LiHTaNbO<sub>6</sub> (R3, no. 146) by revTPSS (remark: doubtful: it includes the strain energy of another functional's geometry) → enthalpy of formation -2.1 eV per atom
AlBN<sub>2</sub> (P-6m2, no. 187) by r2SCAN meta-GGA (remark: doubtful: it includes the strain energy of another functional's geometry) → enthalpy of formation -0.5 eV per atom
MgSnP<sub>2</sub> (R3m, no. 160) by PET-MAD-S 1.6 (machine-learned potential) → enthalpy of formation -0.3 eV per atom
MnNi<sub>2</sub>Si (Pm-3m, no. 221) by PET-OMat-S (machine-learned potential) (remark: not the ground state) → enthalpy of formation -0.3 eV per atom
La<sub>2</sub>NiSiO<sub>6</sub> (P-1, no. 2) by PW91 (remark: doubtful: it includes the strain energy of another functional's geometry) → enthalpy of formation -2.8 eV per atom
Ta2S5 (C2/m) by revPBE (remark: doubtful: it includes the strain energy of another functional's geometry) → enthalpy of formation -0.7 eV per atom
SrGeN<sub>2</sub> (P4/nmm, no. 129) by PBE+D2 → enthalpy of formation -0.6 eV per atom
InAu<sub>3</sub>O<sub>2</sub> (Cmme, no. 67) by DFT-LDA (remark: doubtful: it relaxed to a cell whose proportions differ from the given one's by over 8%) → enthalpy of formation -0.1 eV per atom
GeSi<sub>2</sub>O<sub>6</sub> (C2, no. 5) by SevenNet-l3i5 (machine-learned potential) → enthalpy of formation -2.4 eV per atom
Li<sub>2</sub>Cu<sub>2</sub>WS<sub>4</sub> (I-42m, no. 121) by PET-OMat-S (machine-learned potential) → enthalpy of formation -0.5 eV per atom
ZrNb<sub>2</sub>N<sub>3</sub> (P-3m1, no. 164) by DFT (PBEsol) → enthalpy of formation -1.5 eV per atom
CrMn<sub>2</sub> (Fmmm, no. 69) by DFT (PBEsol) → enthalpy of formation 0.0 eV per atom
Fe<sub>3</sub>CoPtNi (P4mm, no. 99) by DFT (PBEsol) → enthalpy of formation 0.0 eV per atom
AlB<sub>5</sub>Sb<sub>6</sub> (Amm2, no. 38) by PBE+D3 → enthalpy of formation 0.9 eV per atom
AuBiP<sub>2</sub>O<sub>7</sub> (C2, no. 5) by r2SCAN meta-GGA (remark: doubtful: it includes the strain energy of another functional's geometry) → enthalpy of formation -1.8 eV per atom
CaHfMn<sub>4</sub>Si<sub>4</sub> (C2/m, no. 12) by DFT (PBE) (remark: doubtful: it includes the strain energy of another functional's geometry) → enthalpy of formation -0.5 eV per atom